First-principles data

According to HSE06, the Cd4AsSe2I (100) surface (#121) (d_slab = 12.4 Å) has an avg. NN distance rNN of 2.598 angstrom, an extent of the slab's atomic coordinates along the surface normal of 10.44 angstrom and a separation of the closest pair of atoms of 2.460 angstrom.

At the r²SCAN level, the RhNiP (100) surface (#129) (d_slab = 3.5 Å) shows an avg. NN distance rNN of 2.225 angstrom, an extent of the slab's atomic coordinates along the surface normal of 1.862 angstrom and a separation of the closest pair of atoms of 2.194 angstrom.

According to r²SCAN, the TiTa2NbC4 (110) surface (#99) (d_slab = 4.4 Å) has an avg. NN distance rNN of 2.138 angstrom, an extent of the slab's atomic coordinates along the surface normal of 2.298 angstrom and a separation of the closest pair of atoms of 2.120 angstrom.

According to r²SCAN, the SrRhZn (100) surface (#129) (d_slab = 4.5 Å) has an avg. NN distance rNN of 2.588 angstrom, an extent of the slab's atomic coordinates along the surface normal of 2.795 angstrom and a separation of the closest pair of atoms of 2.485 angstrom.

According to PBEsol, a (001)-cut slab of Pd2AuCu2 (t_film ≈ 9 Å, surface ∥ parent {110}_tet, Ni replacing the outermost Pd) has an avg. NN distance rNN of 2.443 angstrom, a vertical distance between the top and bottom atoms of 6.887 angstrom and a nearest-neighbour distance from a substitution site to the rest of the slab of 2.328 angstrom.

At the r²SCAN level, the PbSnS2 (010) surface (#12) (d_slab = 4.1 Å) shows an avg. NN distance rNN of 2.638 angstrom, an extent of the slab's atomic coordinates along the surface normal of 2.152 angstrom and a separation of the closest pair of atoms of 2.606 angstrom.

At the PBEsol level, a (100)-cut slab of AlB2P2As (around 9 Å in thickness, indices relative to the ordered structure's axes, outermost As exchanged for N) shows an avg. NN distance rNN of 1.977 angstrom, a vertical distance between the top and bottom atoms of 7.402 angstrom and a nearest-neighbour distance from a substitution site to the rest of the slab of 1.495 angstrom.

At the r2SCAN+D3(BJ) level, a 2D form of Au2BrI (#101) (4-layer stack) shows an avg. NN distance rNN of 2.522 angstrom, a vertical distance between the top and bottom atoms of 24.15 angstrom and an average layer-to-layer distance of 6.669 angstrom.